DFT results

Task: estimate the optB88-vdW//r2SCAN+rVV10 result for tetrakis(ethylmethylamido)hafnium adsorbed on a full inhibitor layer of acetic acid (bound by AcOH + OH* → C2H3O2* + H2O; 3.4 per nm²) on amorphous SiO2 with 4.1 OH/nm² (supercell area of 1.45 nm²) (remark: not checked against measurements; one patch of a glass that a learned potential made; the slab has a lower form).
Answer: molecular adsorption energy (negative if bound) -1.30 eV